First-principles data

## rutile TiO₂ with 1 Er_Ti and 1 H_i per 16-f.u. cell, lowest in energy of the arrangements tried, cell shape and volume relaxed, space group P1
r2SCAN+rVV10 results
remark: not checked against measurements; the rutile cell can't hold a distortion that may lower it
effective coordination number of Er: 6
Δr_max(Er) from the ideal site: 0.05 Å
Δr_max(O) from the ideal site: 0.28 Å
average H bond length: 0.980 Å
d_min of H bonds: 0.980 Å
effective coordination number of H: 1